bare MgO(100), surface Mg atom (bonded to 5 O, and to O of the adsorbate; 0.1 Å above the adsorbate-free surface's top heavy atom; one of 2 alike) beside intact adsorbed acetylacetone (enol), coverage 0.71 per nm²; PBEsol ΔSCF on r²SCAN+rVV10 geometries (remark: at best metastable, as a reacted form is lower); core-level Mg 2p3/2 binding-energy shift (relative to the substrate's own line): 0.59 eV